Computed values

- HfNb2C3 in P-3m1, no. 164: GGA-PBEsol bulk modulus B 296 GPa
- In3BP3As in R3m, no. 160: HSE06 mean atomic volume 22.8 Å³ per atom
- K2SnMg2Te4 in C2/m: LDA (remark: doubtful: it includes the strain energy of another functional's geometry) formation energy from the elements -0.80 eV per atom
- HgCd3S2Se2 in R3m: PET-OMAD-S (machine-learned potential) formation energy from the elements -0.49 eV per atom
- Fe2NiZnN in P4/mmm, no. 123: r2SCAN+rVV10 mean atomic volume 10.7 Å³ per atom
- Rb3BrI2 in P-3m1, no. 164: HSE12 calculated Eg (direct) 5.077 eV
- ZrIn3 in I4/mmm, no. 139: GGA-PBEsol (remark: without LO-TO splitting) maximum zone-center phonon frequency (no LO-TO splitting) 186 cm^-1
- RbK2InCl4 in P2/m, +0.75% biaxial strain in the (001) plane: LDA mean atomic volume 29.9 Å³ per atom
- wurtzite InN in P63mc: GGA-PBEsol bulk modulus B 135 GPa; vs measured: bulk modulus 140 GPa (wurtzite, X-ray)
- Ba4Ge3O10 in I4/mmm, no. 139: GW (G₀W₀@PBEsol) calculated energy gap 1.80 eV
- Zr2TaNbGe2 in Immm, no. 71: AM05 N(E) within ~0.4 eV of EF 0.525 states/eV per atom
- Pb7Sn3 in C2/m: LDA mean atomic volume 28.3 Å³ per atom
- half-Heusler TiIrSb in F-43m, no. 216: GGA-PBEsol static relative permittivity 25.8
- Pd2CuSn4 in R-3m, no. 166, under +1.8% shear between [0001] and [1-100]: PET-OMAD-S (machine-learned potential) E(ε) − E(0) 0.748 meV/atom, stress in shear 0.648 GPa
- BiSbV2O8 in P2: r²SCAN mean atomic volume 16.1 Å³ per atom
- Mg2RuInGa2 in C2/m, no. 12: SevenNet-0 (machine-learned potential) bulk modulus B 66 GPa
- EuTi2Ir2 in I4/mmm, no. 139: r²SCAN polycrystalline transverse sound velocity 1.776 km/s, Debye temperature ΘD from the average sound velocity 221.1 K
- Ba8ZnCd3 in C2/m, no. 12: GGA-PBEsol formation energy from the elements -0.20 eV per atom
- TaPdGe in P-62m: optPBE-vdW formation energy from the elements -0.27 eV per atom
- HfPd in Cmcm: PET-OMat-S (machine-learned potential) mean atomic volume 18.7 Å³ per atom
- Sr2Na2NiO2Se2 in I4/mmm, no. 139: AM05 net magnetization 0.09 μB per atom
- AgSO4 in P-1, no. 2, under biaxial strain of +3% in the (010) plane, other dimensions fixed: WC N(E) within ~0.4 eV of EF 0.330 states/eV per atom, E(ε) − E(0) 4.693 meV/atom, direction-averaged in-plane stress σip (positive for tension) 1.740 GPa
- Rh2As2SeS in P21, no. 4: GGA-PBEsol static relative permittivity 24.7
- TaRuFe4 in F-43m: TM formation energy from the elements -0.10 eV per atom